We ran r2SCAN+rVV10 on one NH3 molecule in amorphous-phase TiSi$_{2}$O$_{6}$ (at one cell's bottleneck, in a ring of 3 Ti, 3 Si and 6 O atoms, centred 1.84 Å from the nearest atom of the undisturbed glass, closest contact H to O 2.00 Å, at the transition state) (remark: a learned potential made the glass) and found that its Bader charge of the molecule is 0.12 e, its longest bond length in the molecule is 1.020 Å, its largest displacement of an atom of the glass is 0.68 Å and its strain energy of the glass is 1.13 eV.
When one N2 molecule in amorphous-phase HfAl$_{2}$O$_{5}$ (at one cell's bottleneck, in a ring of 4 Al, 2 Hf and 6 O atoms, centred 1.58 Å from the nearest atom of the undisturbed glass, closest contact N to O 2.06 Å, at the transition state) is calculated with r2SCAN+rVV10 (remark: a learned potential made the glass; bonds of the glass change; for the intact gas, which may also react with the glass; the gas is partly an ion, which semilocal DFT favours; one of the path's saddles is unconfirmed, so the barrier may be too low; a lower path may be missing), the Bader charge of the molecule is -0.31 e, the bond length in the molecule is 1.130 Å, the largest displacement of an atom of the glass is 1.18 Å, the strain energy of the glass is 3.37 eV and the strain energy that stays once the gas is removed is 1.33 eV.